DFT results

Mo (110), bare, tetrakis(dimethylamido)hafnium adsorbed on a full inhibitor layer of aniline (bound by aniline → C6H6N* + ½ H2; 2.6 per nm²), less one molecule per cell,, cell footprint 1.54 nm², gas pressure set to 10 Pa by transition-state theory on optB88-vdW//r2SCAN+rVV10 (remark: not checked against measurements; with estimated vibrations) → log10(equilibrium coverage) of the molecularly adsorbed species at 250 °C, as a fraction of sites and with reactions neglected -5.0
a-SiO₂ slab with 4.1 surface OH per nm², MoO2Cl2 adsorbed on a full inhibitor layer of 2,2,6,6-tetramethyl-3,5-heptanedione (enol) (bound by Hthd + OH* → C11H19O2* + H2O; 1.4 per nm²), cell footprint 1.45 nm², gas pressure set to 10 Pa by transition-state theory on r2SCAN+rVV10 (remark: not checked against measurements; one patch of a glass that a learned potential made; the reference layer relaxed to a lower form; the slab has a lower form; with estimated vibrations) → log10(equilibrium coverage) of the molecularly adsorbed species at 400 °C, as a fraction of sites and with reactions neglected -8.8
a-HfO₂ slab with 6.7 surface OH per nm², FC6H4NH2 adsorbed, cell footprint 1.19 nm², gas pressure set to 10 Pa by transition-state theory on r2SCAN+rVV10 (remark: not checked against measurements; one patch of a glass that a learned potential made) → log10(equilibrium coverage) of the molecularly adsorbed species at 250 °C, as a fraction of sites and with reactions neglected -1.6
W (110), bare, (cyclopentadienyl)tris(dimethylamido)hafnium adsorbed on a full inhibitor layer of butyl(dimethylamino)dimethylsilane (bound by SiMe2(nBu)(NMe2) → SiC8H20N* + ½ H2; 2.0 per nm²), cell footprint 1.48 nm², gas pressure set to 10 Pa by transition-state theory on optB88-vdW//r2SCAN+rVV10 (remark: not checked against measurements; with estimated vibrations) → log10(equilibrium coverage) of the molecularly adsorbed species at 250 °C, as a fraction of sites and with reactions neglected -4.3
amorphous TiO2 with 4.1 OH per nm², tricarbonyl(trimethylenemethane)ruthenium adsorbed on a full inhibitor layer of 3-hexyne (bound by hexyne + H* → C6H11*; 2.7 per nm²), less one molecule per cell,, 1.46 nm² cell, gas at 10 Pa by transition-state theory on r2SCAN+rVV10 (remark: not checked against measurements; one patch of a glass that a learned potential made; with estimated vibrations) → log10(equilibrium coverage) of the molecularly adsorbed species at 250 °C, as a fraction of sites and with reactions neglected -7.6
a-Al₂O₃ slab with 7.2 surface OH per nm², tetraisopropoxohafnium adsorbed, cell footprint 2.22 nm², gas pressure set to 10 Pa by transition-state theory on HSE06-D3(BJ)//r2SCAN+rVV10 (remark: not checked against measurements; includes a surface proton's move; one patch of a glass that a learned potential made; the slab has a lower form) → log10(equilibrium coverage) of the molecularly adsorbed species at 250 °C, as a fraction of sites and with reactions neglected 0.0
TiN(100) (clean surface), bis(ethylcyclopentadienyl)ruthenium adsorbed on a full inhibitor layer of acetic acid (bound by AcOH → C2H3O2* + ½ H2; 5.6 per nm²), less one molecule per cell,, cell footprint 1.78 nm², gas pressure set to 10 Pa by transition-state theory on optB88-vdW//r2SCAN+rVV10 (remark: not checked against measurements; its electronic state is in doubt; with estimated vibrations) → log10(equilibrium coverage) of the molecularly adsorbed species at 250 °C, as a fraction of sites and with reactions neglected -1.0
Cu (111), bare, CF3C2H4SH adsorbed, cell footprint 0.88 nm², gas pressure set to 10 Pa by transition-state theory on rev-vdW-DF2//r2SCAN+rVV10 (remark: this method missed its lab check on desorption) → log10(equilibrium coverage) of the molecularly adsorbed species at 250 °C, as a fraction of sites and with reactions neglected -6.9
non-crystalline Si₃N₄ with 4.3 surface NH₂ and 4.3 surface NH per square nanometer, MoCl5 adsorbed on a full inhibitor layer of acetic acid (bound by AcOH + NH2* → C2H3O2* + NH3; 4.3 per nm²), cell footprint 1.16 nm², gas pressure set to 10 Pa by transition-state theory on r2SCAN+rVV10 (remark: not checked against measurements; one patch of a glass that a learned potential made; the slab has a lower form; with estimated vibrations) → log10(equilibrium coverage) of the molecularly adsorbed species at 400 °C, as a fraction of sites and with reactions neglected -8.9
native oxide of Co metal (wurtzite CoO(0001) model, 5.7 bridging OH groups per nm²), MoO2Cl2 adsorbed on a full inhibitor layer of acetic acid (bound by AcOH + OH* → C2H3O2* + H2O; 5.7 per nm²), cell footprint 1.40 nm², gas pressure set to 10 Pa by transition-state theory on HSE06-D3(BJ)//r2SCAN+rVV10 (remark: not checked against measurements; its electronic state is in doubt; with estimated vibrations) → log10(equilibrium coverage) of the molecularly adsorbed species at 400 °C, as a fraction of sites and with reactions neglected -11.2
Ir (111), bare, MoCl5 adsorbed, cell footprint 1.02 nm², gas pressure set to 10 Pa by transition-state theory on r2SCAN+rVV10 → log10(equilibrium coverage) of the molecularly adsorbed species at 250 °C, as a fraction of sites and with reactions neglected 0.0
a-Ta₂O₅ slab with 4.7 surface OH per nm², bis(ethylcyclopentadienyl)ruthenium adsorbed on a full inhibitor layer of acetylacetone (enol) (bound by Hacac + OH* → C5H7O2* + H2O; 3.1 per nm²), cell footprint 1.27 nm², gas pressure set to 10 Pa by transition-state theory on HSE06-D3(BJ)//r2SCAN+rVV10 (remark: not checked against measurements; crowded by its periodic images; one patch of a glass that a learned potential made; the slab has a lower form; with estimated vibrations) → log10(equilibrium coverage) of the molecularly adsorbed species at 250 °C, as a fraction of sites and with reactions neglected -6.1